DFT results

## low-cristobalite SiO$_{2}$ (101) facet terminated by single silanols at 4.9/nm², C atom (in C9H23HfN2O; bonded to 3 H and C; one of 4 alike) of the adsorbed product of the step O-Hf(NEtMe)3* + iPrOH → O-Hf(NEtMe)2(OiPr)* + HNEtMe (earlier: Hf(NEtMe)4 binds at O-H and loses NEtMe as HNEtMe), adsorbed at an areal density of 0.61/nm²
r2SCAN ΔSCF on r2SCAN+rVV10 geometries results
remark: not checked against measurements; the product may have lower forms
core-level C 1s binding-energy shift (relative to C bonded to 3 H and C in gaseous iPrOH): -0.66 eV
initial-state part of the C 1s shift (relative to C bonded to 3 H and C in gaseous iPrOH): 0.35 eV
final-state (screening) part of the C 1s shift (relative to C bonded to 3 H and C in gaseous iPrOH): -1.01 eV